Computed values

Calculations on the isolated neutral Al–Sr diatomic system (lowest electronic state found, relative to the separate atoms) with scalar-relativistic Hartree-Fock (remark: not checked against measurements) yield an interaction energy at a separation of 1.8 Å of 8.173 eV, an interaction energy at a separation of 2 Å of 4.611 eV, an interaction energy at a separation of 2.2 Å of 2.504 eV, an interaction energy at a separation of 2.4 Å of 1.263 eV, an interaction energy at a separation of 2.6 Å of 0.542 eV and an interaction energy at a separation of 2.8 Å of 0.190 eV.

Calculations on interstitial O in amorphous In-Ga-Zn oxide (In:Ga:Zn = 2:1:2) (at a site where it rests at charge 0 as a peroxide ion, with O bonded to Ga at 1.93 Å, In at 2.32 Å, In at 2.50 Å, and O bonded to Ga at 1.99 Å, Zn at 2.05 Å, Fermi level at the conduction band minimum, against ½O2) with HSE06 hybrid DFT (remark: a learned potential made the glass; not checked against measurements, and a related check on crystals missed; one site in one model) yield a formation energy in charge state 0 of 0.93 eV.

Calculations on the gas-phase ligand exchange NbH3Cp2 + Al(CH3)3 → NbH2(CH3)Cp2 + AlH(CH3)2 with r2SCAN-D4//ωB97X-D3(BJ) (remark: not checked against measurements) yield an enthalpy change of the reaction at 298 K of 76.1 kJ/mol.

Calculations on the surface reaction PH(ads) → H(ads) + P(ads) on Al/Co-terminated CoAl(110) with harmonic transition-state theory on r2SCAN+rVV10//rev-vdW-DF2 (remark: the same calculation in rev-vdW-DF2 missed its lab check on barriers; the saddle is mainly another motion than the bond's breaking; the slab's lower magnetic state isn't used) yield a decadic logarithm of the forward rate coefficient in s⁻¹ at 200 °C of 7.3, a decadic logarithm of the forward rate coefficient in s⁻¹ at 300 °C of 8.4, a decadic logarithm of the forward rate coefficient in s⁻¹ at 400 °C of 9.1 and a common logarithm of the rate constant of the back reaction in s⁻¹ per site, at 300 °C and unit coverages of 2.2.